First-principles data

KSrAg2Sb2 (P-3m1)
functional: DFT-r2SCAN
bulk elastic modulus: 34 GPa